Ga(C2H5)2I + HI → Ga(C2H5)I2 + C2H6 (gas-phase protonolysis) / r2SCAN-D4//ωB97X-D3(BJ) (remark: the same calculation in ωB97M-V missed its lab check on activation energies) / activation enthalpy ΔH‡ at 298 K for the singlet pathway from isolated reactants 9.2 kJ/mol